formula & system & theory & remark & Ga 2p chemical shift in binding energy, referenced to the average of all Ga sites in the defect-free film [eV] \\
\hline
a-InGaZnO$_{4}$ cooled at a rate of 270 × 10¹² K/s & Ga atom (neighbours O at 1.83, 1.86 and 1.93 Å; H at 1.59 Å; nearest metal Ga at 3.12 Å; 1.59 Å from the defect) at an O vacancy holding one H (charge +1; as H on metal; the missing O was bonded to 2 In, 1 Ga and 1 Zn; nearest metals Ga at 1.8 Å, Zn at 2.2 Å, In at 2.6 Å, In at 2.8 Å and Ga at 3.3 Å) & HSE06 ΔSCF on r2SCAN geometries & not checked against measurements; a learned potential made the glass; without the cell's charged background, about 0.2 eV higher per unit of positive charge & 0.19 \\